First-principles data

formula; space group; case; method; remark; result
Y2Ge3N4O3; P-421m; (100) face, 7.8 Å thick; r²SCAN+D3(BJ); -; ionization potential (IP) 4.77 eV
IrNi2CuAl4; Pmm2; Cu_Ir^{×} defect (next to 8 Al, 3 Cu and 3 Ir), 32-atom supercell, referenced to the pure elements; BEEF-vdW; doubtful: it includes the strain energy of another functional's geometry; ΔEf 1.38 eV
SrNi2Ge; P63/mmc; neutral Sr interstitial, 32-atom cell, from the pure elements; DFT-r2SCAN; -; ΔEf 3.18 eV
HgZn3Se3Te; Pm; S substituting for Se (next to 1 Hg and 3 Zn), 8.33% S; M06-2X; -; "theoretical largest Eg near the Fermi energy 3.699 eV; theoretical ε(lowest unoccupied) − ε(highest occupied) 3.699 eV"
Cu2NiSnO4; P2/m; O_i^{×} defect, calculated in a cell of 32 atoms; N12; doubtful; theoretical largest Eg near the Fermi energy 0.354 eV
t-HfO2; -; vanadium dopant on a Hf site, 25% V-doped; DFT-r2SCAN; -; "total spin moment ms of the cell 1 Bohr magnetons; largest local magnetic moment (spin contribution) 0.812 Bohr magnetons"
Ca2Pb4Se3S3; Pmmm; -; r²SCAN-L; doubtful: it includes the strain energy of another functional's geometry; formation energy per atom -1.20 eV per atom
HfV2P; Cmcm; B_i^{×} defect, 24-atom supercell, referenced to the pure elements; MS-B86bl; doubtful: it includes the strain energy of another functional's geometry; ΔEf -0.19 eV
Sc2GaSn3; I41/amd; (001) face, 7.5 Å thick; DFT-HSE06; -; DOS near EF (about ±0.2 eV) 0.667 states/eV per atom
Sr3ScFe2O9; P-3m1; La substituting for Sr (site 2 of 2), 1 in 9; DFT-PBEsol; doubtful: the cell isn't fully relaxed; "DOS near EF (about ±0.4 eV) 0.286 states/eV per atom; spin polarisation of the electronic states near the Fermi level -66.06 %; total spin moment ms of the cell 14.04 Bohr magnetons; largest local magnetic moment (spin contribution) 1.828 Bohr magnetons"
NiAu2In; P4/mmm; -; r²SCAN+rVV10; -; DOS near EF (about ±0.4 eV) 0.445 states/eV per atom
Mn2Fe2Co; I4/mmm; Re_Mn defect, site fraction 1/10; DFT-PBEsol; -; "a 2.783 Å; lattice parameter c 14.27 Å; ⟨d⟩ from the doped site to its 14 NNs 2.619 Å; relative change in mean atomic volume 1.848 %"